DFT results

Ga2Fe5Mn5 [C2/m], Mo_Fe (next to 3 Fe, 3 Ga and 6 Mn), 20% Mo by r²SCAN (remark: doubtful) → average DOS within approximately ±0.4 eV of the Fermi level 0.908 states/eV per atom, spin polarization around the Fermi energy -19.69 %, total magnetization of the cell 22.57 μ_B, maximum site-projected spin moment 2.983 μ_B
MoTaV2S8 [P-6m2] by r2SCAN+D3(BJ) → average DOS within approximately ±0.4 eV of the Fermi level 0.264 states/eV per atom, spin polarization around the Fermi energy -32.39 %, maximum site-projected spin moment 0.982 μ_B
Ag4Sc3Ge2 [P31m], Ag_i^{×}, 27-atom cell by HSEsol → average DOS within approximately ±0.4 eV of the Fermi level 0.304 states/eV per atom
UIr2Si2 [I4/mmm], neutral U vacancy, 30-atom cell by HSE06 → average DOS within approximately ±0.4 eV of the Fermi level 0.270 states/eV per atom, spin polarization around the Fermi energy -3.96 %, total magnetization of the cell 3.972 μ_B, maximum site-projected spin moment 2.342 μ_B